Simulation summary

PBEsol ΔSCF on r2SCAN+rVV10 geometries run on α-cristobalite SiO2(101) surface with 4.9 single silanol groups per nm², Y atom (in C12H14O3Y; bonded to 9 C, and to 2 O of the surface) of the adsorbed product of the step O-Y(MeCp)2* + O3 → O-Y(MeCp)(MeCpO3)* (earlier: Y(MeCp)3 binds at O-H and loses MeCp as MeCpH), at a coverage of 0.61/nm² (remark: not checked against measurements; the product may have lower forms; less sure for a transition metal in a compound) finished: core-level Y 3d5/2 binding-energy shift (relative to Y bonded to 15 C in gaseous Y(MeCp)3) = -0.08 eV
PBE0-D3(BJ)/SMD//B3LYP-D4 run on silicon–silicon bond cleavage of SiH3–SiH3 by water in aqueous solution, modelling silicon, no extra explicit H2O, [etchant] = 1 M, direct route, no adduct (remark: this method missed its lab check; a structure keeps a stray imaginary mode) finished: Gibbs energy of the reactant complex relative to the separated reactants (25 °C) = 9.6 kJ/mol
r2SCAN+rVV10 run on bare m-HfO2(001) surface, C atom (in CH3; bonded to 3 H, and to 2 Hf of the surface) of reacted AlMe2(OiPr) (split into C4H10AlO (on Hf and O) and CH3 (on Hf)), at a coverage of 0.95/nm² (remark: the surface is metastable, as it has a lower form; other products may be lower) finished: shortest bond length C-H = 1.09 Å, longest bond length C-H = 1.10 Å, shortest bond length C-Hf (to the surface) = 2.36 Å, longest bond length C-Hf (to the surface) = 2.52 Å, height above the adsorbate-free surface's top heavy atom = 0.8 Å
optB88-vdW//rev-vdW-DF2 run on CH3CH2I* dissociation to C2H5* + I* on C6H6/Mo(110) with 1.7 C6H6 species/nm², 1.75 nm² of surface per periodic cell (remark: not checked against measurements) finished: reaction energy (each species adsorbed separately) = -1.95 eV